Computed values

La₂Cu₂PbSn intermetallic [P6̄m2], +1.6% biaxial strain in the (0001) plane
functional: DFT (PBEsol)
V/N: 25 Å^3/atom

InSnBi intermetallic [I4mm]
functional: mBEEF
V/N: 28 Å^3/atom

PtS2O6F2 [P-3]
functional: r2SCAN+rVV10
V/N: 13 Å^3/atom

TaMo3Se6Te2 [Cm], -2% uniaxial strain along [100]
functional: r2SCAN+D3(BJ)
V/N: 22 Å^3/atom